1. MnTa2NbO8 in Imm2: PBEsol (remark: not the ground state) E_f -2.6 eV per atom
2. fluorite-type PtIn₂: PBE E_f -0.5 eV per atom
3. In₂AlPAs₂ in I4̄m2: PBE E_f -0.3 eV per atom
4. Ga₂AlN₂As in P3m1: WC (remark: doubtful: it includes the strain energy of another functional's geometry) E_f -0.5 eV per atom
5. cubic CsPbCl₃: r²SCAN E_f -1.8 eV per atom
6. AuBiNb₂O₆ in Pmm2: PBE (remark: doubtful: it includes the strain energy of another functional's geometry) E_f -1.8 eV per atom
7. VReSe₄ in P6̄m2: vdW-DF2 (remark: doubtful: it includes the strain energy of another functional's geometry) E_f -0.2 eV per atom
8. ZrSi₅N₈ in R3̄m: r²SCAN E_f -1.0 eV per atom
9. In₂VCS in P6̄m2: RPBE (remark: doubtful: it includes the strain energy of another functional's geometry) E_f 0.2 eV per atom
10. LaZnSbO in P4/nmm: PBE E_f -1.7 eV per atom
11. PbHfH₆ in C2/m: r²SCAN (remark: doubtful: it includes the strain energy of another functional's geometry) E_f 0.1 eV per atom
12. CaCr3V4O12 in P-1: PBE+U E_f -2.4 eV per atom
13. ReFePtNi in Pmmm: SevenNet-l3i5 (machine-learned potential) (remark: not the ground state; doubtful: it relaxed to a cell whose proportions differ from the given one's by over 8%) E_f 0.0 eV per atom
14. gamma-MgH2 in Pbcn, started as Pbcn: PET-OMAD-S (machine-learned potential) E_f -0.2 eV per atom [measured: MgH2 (P42/mnm): formation enthalpy -75.3 kJ/mol (298.15 K)]
15. Sn4S7Se in R3m: PBEsol E_f -0.4 eV per atom
16. B1 InN: PBE+D4 E_f 0.1 eV per atom [measured: InN (P63mc): formation enthalpy -4.8 kcal/mol, or -0.104 eV/atom (298 K)]
17. In4Al2AsSb5 in P3m1: PBEsol E_f -0.1 eV per atom
18. HfPbSiGeO₈ in Imm2: PBEsol E_f -2.2 eV per atom
19. SrZrNi₄Si₄ in P4mm: PBE E_f -0.7 eV per atom
20. antiperovskite Fe₃GaC, spins ferromagnetic: PBEsol E_f -0.1 eV per atom
21. Zr₂CO in P4/mmm: MACE-MPA-0 (machine-learned potential) E_f -1.8 eV per atom
22. GaSb₃Te₆, ultrathin sheet: PET-OMAD-S (machine-learned potential) E_f -0.1 eV per atom
23. ScAgOS in I4̄m2: SevenNet-l3i5 (machine-learned potential) E_f -1.4 eV per atom
24. Pb₃Se₂Te in C2/c: rev-vdW-DF2 (remark: doubtful: it includes the strain energy of another functional's geometry) E_f -0.5 eV per atom
25. Pb₂CdSn₂Te₅ in P4mm: PET-MAD-S 1.6 (machine-learned potential) E_f -0.2 eV per atom
26. TiMoCN in Cm: LDA E_f -0.9 eV per atom
27. HfTiCN in P3m1: PET-MAD-S 1.6 (machine-learned potential) E_f -1.4 eV per atom
28. ScZnTl in P6₃/mmc: PBEsol E_f -0.3 eV per atom
29. Ni₃SO₆ in R3: PBEsol (remark: not the ground state) E_f -0.7 eV per atom
30. Cs6S2ICl in P-6m2: RPBE (remark: doubtful: it includes the strain energy of another functional's geometry) E_f -1.2 eV per atom
31. ordered Ta₀.₄Nb₀.₆As in C2/m: r²SCAN E_f -0.3 eV per atom
32. CoTe2 in P-3m1: r2SCAN+rVV10 (remark: doubtful: it includes the strain energy of another functional's geometry) E_f -0.2 eV per atom [measured: CoTe2 (Pnnm): formation enthalpy -19.5 kcal/mol (measured at 603-723 K, corrected to 298 K with estimated heat capacity change, emf cell)]